Simulation summary

At the RPBE ΔSCF on r2SCAN+rVV10 geometries level, a surface Al atom (bonded to 9 Al, and to Si of the adsorbate; 0.1 Å above the adsorbate-free surface's top heavy atom) beside the adsorbed product of the step SiCl4 → SiCl3* + Cl* on bare Al(111) (coverage 0.91 per nm²) (remark: its lab check passed, but had no case like this; the product may have lower forms) shows an E$_{B}$(Al 2p3/2) (E$_{F}$ = 0, calibrated to one experimental line) of 72.59 eV and a binding energy offset of the aluminum 2p3/2 photoemission peak from the substrate's own peak of -0.05 eV.

At the r2SCAN ΔSCF on r2SCAN+rVV10 geometries level, an Al atom (in CH3AlCl; bonded to C and Cl, and to 2 O of the surface) of reacted AlMe2Cl (split into CH3AlCl (on Ga and O) and CH3 (on Ga)) on clean β-Ga$_{2}$O$_{3}$(010) surface (coverage 0.73 × 10¹⁴ cm⁻²) (remark: its lab check passed, but had no case like this; the surface is metastable, as it has a lower form; its calibration, in a metal, may not carry over; other products may be lower) shows a binding energy E$_{b}$ of the aluminum 2p3/2 level with respect to the vacuum level of the surface without adsorbates (calibrated to one measured line) of 80.05 eV.

At the r2SCAN ΔSCF on r2SCAN+rVV10 geometries level, a surface Al atom (bonded to 4 O; 2.4 Å below the adsorbate-free surface's top heavy atom) beside reacted InMe3 (split into C2H6In (on O) and CH3 (on Al)) on clean amorphous Al$_{2}$O$_{3}$ (coverage 0.90 × 10¹⁴ cm⁻²) (remark: its lab check passed, but had no case like this; one small patch, and a learned potential made the glass; its calibration, in a metal, may not carry over; other products may be lower) shows a binding energy E$_{b}$ of the aluminum 2p3/2 level with respect to the vacuum level of the surface without adsorbates (calibrated to one measured line) of 80.33 eV.

According to r2SCAN ΔSCF on r2SCAN+rVV10 geometries, an Al atom (in C2H6Al; bonded to 2 C, and to 2 O of the surface) of the adsorbed product of the step O-H* + AlMe3 → O-AlMe2* + CH4 on GaAs(110), with one OH on each top Ga and one H on each top As (coverage 0.74 per nm²) (remark: its lab check passed, but had no case like this; the surface is metastable, as it has a lower form; its calibration, in a metal, may not carry over; the product may have lower forms) has a binding energy E$_{b}$ of the aluminum 2p3/2 level with respect to the vacuum level of the surface without adsorbates (calibrated to one measured line) of 77.14 eV.

According to r2SCAN ΔSCF on r2SCAN+rVV10 geometries, a surface Al atom (bonded to 3 N and F; 1.8 Å below the adsorbate-free surface's top heavy atom; one of 2 alike) beside intact adsorbed HBr on AlN(0001), with three F for every four top Al atoms (coverage 1.00 per nm²) (remark: its lab check passed, but had no case like this; the slab has an unscreened polarization field; the slab's own field lowers the top's lines by roughly 0.55 eV against the substrate's; its calibration, in a metal, may not carry over; at best metastable, as a reacted form is lower; a bond of the surface opens) has a binding energy E$_{b}$ of the aluminum 2p3/2 level with respect to the vacuum level of the surface without adsorbates (calibrated to one measured line) of 80.94 eV.